formula, case, method, Wiberg bond index of the B–N bond to the leaving group, IAO atomic charge at the B centre [e], q_IAO(leaving N) [e]
second intermediate in the aqueous cleavage of the B-N bond of B(OH)2-NHB(NH2)2 (a cluster model of boron nitride) by water, "3 further explicit waters, in pure water, associative path; at this point: adduct", ωB97M-V/SMD//B3LYP-D4, 0.58, 0.88, -0.73
the fourth transition state in the aqueous cleavage of the B-N bond of B(NH2)(OH)-NHB(NH2)2 (a cluster model of boron nitride) by acid hydrolysis with H3O⁺, "3 further explicit waters, etchant at 1 mol/L, associative path; at this point: B-N breaks", ωB97M-V/SMD//B3LYP-D4, 0.18, 0.92, -0.80
first intermediate in the aqueous cleavage of the B-N bond of B(OH)2-NHB(NH2)2 (a cluster model of boron nitride) by OH⁻, "3 further explicit waters, etchant at 1 mol/L, associative path; at this point: adduct", ωB97M-V/SMD//B3LYP-D4, 0.80, 0.83, -0.86
third intermediate in the aqueous cleavage of the B-N bond of B(NH2)(OH)-NHB(NH2)2 (a cluster model of boron nitride) by acid hydrolysis with H3O⁺, "3 further explicit waters, etchant at 1 mol/L, associative path; at this point: adduct", ωB97M-V/SMD//B3LYP-D4, 0.64, 0.87, -0.72
first intermediate in the aqueous cleavage of the B-N bond of B(OH)2-NHB(NH2)2 (a cluster model of boron nitride) by water, "3 further explicit waters, in pure water, associative path; at this point: adduct", ωB97M-V/SMD//B3LYP-D4, 0.86, 0.85, -0.86